Task: estimate the PBEsol result for TaW₇ (P4/mmm) (+2% isotropic strain within the (100) plane).
Answer: volume per atom 16.3 A^3/atom

Task: estimate the PET-MAD-S 1.6 (machine-learned potential) result for Pb₂AsP (Amm2).
Answer: lowest ω_opt(Γ) (< 0 if imaginary) 27.22 1/cm